Computed values

HgCd₆PbSe₈ (Pm, no. 6), biaxial ε∥ = +0.5%, (001) plane by PBEsol → energy relative to the unstrained structure 0.196 meV atom⁻¹, mean in-plane stress σ∥ (positive = tensile) 0.312 GPa
AlN (aluminum nitride) (F4̄3m, no. 216), biaxial ε∥ = -1%, (111) plane by PBE → energy relative to the unstrained structure 3.323 meV atom⁻¹, mean in-plane stress σ∥ (positive = tensile) -4.988 GPa
HfGeO₄ (hafnium germanate) (Cmmm, no. 65), biaxial ε∥ = -2.4%, (010) plane by MACE-MPA-0 (machine-learned potential) → energy relative to the unstrained structure 24.77 meV atom⁻¹, mean in-plane stress σ∥ (positive = tensile) -15.59 GPa
Sc3AlO6 (Cm), -1.6% uniaxial strain along [010] by PET-OMAD-S (machine-learned potential) → energy relative to the unstrained structure 2.539 meV atom⁻¹, uniaxial stress σ (positive in tension) -4.616 GPa
Zn₂AsBr (P3m1, no. 156), biaxial ε∥ = -1.5%, (112̄0) plane by PET-MAD-S 1.6 (machine-learned potential) → energy relative to the unstrained structure 2.029 meV atom⁻¹, mean in-plane stress σ∥ (positive = tensile) -0.839 GPa
V₂BiTaLi₄O₁₂ (R3, no. 146), biaxial ε∥ = +1.6%, (0001) plane by optB86b-vdW+U (remark: doubtful: it includes the strain energy of another functional's geometry) → energy relative to the unstrained structure 2.087 meV atom⁻¹
In₂Sc₅N₇ (I4/mmm, no. 139), biaxial ε∥ = +2%, (110) plane by PBE → energy relative to the unstrained structure 9.556 meV atom⁻¹, mean in-plane stress σ∥ (positive = tensile) 6.269 GPa
CsPbBrCl2 (P4/mmm), +2.25% uniaxial strain along [001] by PBE → energy relative to the unstrained structure 2.283 meV atom⁻¹, uniaxial stress σ (positive in tension) 0.846 GPa, hole conductivity effective mass (directional harmonic mean) 0.203 mₑ
Cu₃Pt₂Co₃ (P4̄m2, no. 115), uniaxial strain ∥ [001]: +0.75% by MACE-MPA-0 (machine-learned potential) → energy relative to the unstrained structure 0.266 meV atom⁻¹, uniaxial stress σ (positive in tension) 0.903 GPa
ZnHgSTe (P3m1, no. 156), biaxial ε∥ = -0.75%, (0001) plane by r²SCAN → energy relative to the unstrained structure 1.036 meV atom⁻¹, mean in-plane stress σ∥ (positive = tensile) -0.769 GPa
NbW2MoSe8 (P-6m2), -3% biaxial strain in the (0001) plane by PBE+D3(BJ) → energy relative to the unstrained structure 26.59 meV atom⁻¹, mean in-plane stress σ∥ (positive = tensile) -7.235 GPa
Ba2ZrTiO6 (P4/mmm), +2.4% biaxial strain in the (001) plane by HSE06 (remark: doubtful: it includes the strain energy of another functional's geometry) → energy relative to the unstrained structure 11.88 meV atom⁻¹
B1 barium sulphide, uniaxial strain ∥ [001]: +1% by PBE → energy relative to the unstrained structure 0.835 meV atom⁻¹, uniaxial stress σ (positive in tension) 0.808 GPa
ZrHf2S4Se2 (P3m1), +1% biaxial strain in the (0001) plane, other dimensions held by PET-MAD-S 1.6+D3(BJ) (machine-learned potential) → energy relative to the unstrained structure 2.299 meV atom⁻¹, mean in-plane stress σ∥ (positive = tensile) 1.524 GPa
anatase titania (I4₁/amd, no. 141), biaxial ε∥ = +1%, (001) plane by PBEsol → energy relative to the unstrained structure 1.976 meV atom⁻¹, mean in-plane stress σ∥ (positive = tensile) 2.870 GPa
Cd2PI (R3m), +1.5% biaxial strain in the (0001) plane, other dimensions held by PET-OMat-S+D3(BJ) (machine-learned potential) → energy relative to the unstrained structure 4.220 meV atom⁻¹, mean in-plane stress σ∥ (positive = tensile) 1.370 GPa